First-principles data

With ωB97X-D3(BJ), we obtain for gaseous MoCp2(OMe)⁺ (singlet, cation of: bis(cyclopentadienyl)(methoxo)molybdenum) a stockholder (Hirshfeld) charge on Mo of 0.60 e, a least positive Hirshfeld charge on one cyclopentadienyl ligand of 0.23 e, a most positive Hirshfeld charge on one cyclopentadienyl ligand of 0.24 e and a total Hirshfeld charge of the OCH₃ ligand of -0.06 e.